{"compound": "orthorhombic Sr2ScInTe5", "space_group": "Cmc2_1", "method": "r²SCAN+rVV10", "minimum In–Te interatomic distance [Å]": 2.71, "minimum Sc–Te interatomic distance [Å]": 2.86, "minimum Sr–Te interatomic distance [Å]": 3.34}